Calculated properties

Crystal  Space group  Case  Functional  Remark  Magnetic moment [μB per atom]
BaVI4  P2/m  spins 120° spiral  rev-vdW-DF2  -  0.00
Mg2MnSe3  Imm2  spins 120° spiral  PBEsol  -  0.00
Y4Rh2Co2BC  I4/mmm  -1% uniaxial strain along [001]  HSE06  -  0.25
intermetallic CeCo2Ga2  I4/mmm, no. 139  -  PBEsol+SOC  -  0.00
Ru2CoSn  F-43m  -  r2SCAN  -  1.16
VHf2S2Se4  Cm, no. 8  -  r2SCAN+D3(BJ)  -  0.13
CrHg3  I4/mmm  -  LDA  not the ground state  0.00
intermetallic RuAgCo  Pmm2, no. 25  -  vdW-DF2  -  0.63
intermetallic MgMnRu4Ga2  P4/mmm, no. 123  ordered P4/mmm structure with 33% unlike-atom pairs  PBEsol  -  0.26
iron nickel fluoride (FeNiF6)  R-3, no. 148  -  PBEsol+U  -  0.75
Mn2SeTe  Pmmn, no. 59  keeping the Cd2SeTe lattice  BLYP  -  2.48
intermetallic MnCu4Al5  P4/mmm, no. 123  -  rSCAN  -  0.23
chromium niobium zirconium nitride (Cr3NbZr2N6)  P3m1, no. 156  keeping the Cr3NbTi2N6 lattice  TASK  -  0.61
Mg4MnCd3S4Te4  Cm  +1.5% uniaxial strain along [010]  LAK  -  0.31
post-perovskite Mn2O3  -  -  MS0  -  1.60
titanium niobium molybdenum selenide (Ti2NbMoSe8)  Cm, no. 8  +1% (100) biaxial strain  r2SCAN+rVV10  -  0.21
intermetallic Ru3Cu2Co2  C2/m, no. 12  -  PBEsol  -  0.38
titanium manganese gallium carbide (TiMnGaC)  P-6m2, no. 187  -  r2SCAN  -  0.40
mercury chromium oxide (HgCr2O4)  I41/amd, no. 141  under biaxial strain of -3% in the (100) plane, other dimensions fixed  LDA  -  0.00
intermetallic MnFe2PtNi2  P4mm, no. 99  -  PBEsol  doubtful  0.00
CoNi3Ge2  P3m1  on the lattice of PtNi3Ge2  r2SCAN  -  0.24
Ru5Ni3  Im-3m  -  HISS  -  0.61
Bi2VAlO6  P4/mmm  -  WC  -  0.17
intermetallic Pt3Ni4Cu  I4/mmm, no. 139  -  PBEsol  -  0.40
calcium iron silicide (CaFe2Si2)  I4/mmm, no. 139  ε_[001] = -1%, uniaxial  PBEsol  -  0.24
intermetallic MnCo  P4/mmm, no. 123  -  WC  not the ground state  0.42
B1 CrC  -  under biaxial strain of -3% in the (001) plane, other dimensions fixed  WC  -  0.00
MnB2SiO6  R-3, no. 148  -  PBEsol+SOC  -  0.50
FeNiPt6  I4/mmm  -  LDA  -  0.71
iron gallium oxide (Fe2Ga2O5)  P-3m1, no. 164  -  BEEF-vdW  -  0.91
intermetallic Co2NiGa  P4/mmm, no. 123  up-up-down-down spin configuration  TM  -  0.00
CrSr2SbO6  C2/m, no. 12  parallel (FM) spin order  PBEsol+U  -  0.30